Compound  Space group  Case  Theory  Electronic density of states near the Fermi level (within about 0.4 eV) [states/eV per atom]  Spin polarisation of the electronic states near the Fermi level [%]  net μ_spin per cell [μB]  Largest single-site spin moment (m_max) [μB]
L12 Fe3Pt  Pm-3m, #221  substitutional Pb impurity at the Fe site, substituted fraction x = 1/24  HSE06  0.372  -48.36  73.66  3.451